According to HSE06 ΔSCF on r2SCAN+rVV10 geometries, a surface Hf atom (bonded to 3 O, 4 F and H; 2.1 Å below the adsorbate-free surface's top heavy atom) beside intact adsorbed SiH2(NHtBu)2 on monoclinic HfO2(-111) fluorinated to 18.3 F atoms/nm² (0.76 nm⁻² coverage) (remark: its lab check passed, but had no case like this; the surface is metastable, as it has a lower form; its calibration, in a metal, may not carry over; a bond of the surface opens; less sure, as electrons probably drifted into a level that the hole pulls down; less sure for a transition metal in a compound) has a Hf 4f7/2 core-level binding energy (CLBE, from the surface's pre-adsorption vacuum level, aligned to one measured peak) of 24.52 eV.

At the r2SCAN ΔSCF on r2SCAN+rVV10 geometries level, a Hf atom (in C6H18HfN3; bonded to 3 N, and to 3 O of the surface) of the adsorbed product of the step O-H* + Hf(NMe2)4 → O-Hf(NMe2)3* + HNMe2 on monoclinic ZrO2(001) hydroxylated to 7.5 bridged OH groups/nm² (0.93 nm⁻² coverage) (remark: its lab check passed, but had no case like this; its calibration, in a metal, may not carry over; the product may have lower forms; less sure for a transition metal in a compound) shows a Hf 4f7/2 core-level binding energy (CLBE, from the surface's pre-adsorption vacuum level, aligned to one measured peak) of 20.42 eV.

According to HSE06 ΔSCF on r2SCAN+rVV10 geometries, a Hf atom (in a molecule with no bond to the surface; bonded to 4 N) of intact adsorbed Hf(NEtMe)4 on β-Si3N4(0001) with 6.0 NH2 and 6.0 NH per nm² (coverage 0.67 per nm²) (remark: its lab check passed, but had no case like this; its calibration, in a metal, may not carry over; less sure for a transition metal in a compound) has a Hf 4f7/2 core-level binding energy (CLBE, from the surface's pre-adsorption vacuum level, aligned to one measured peak) of 19.67 eV.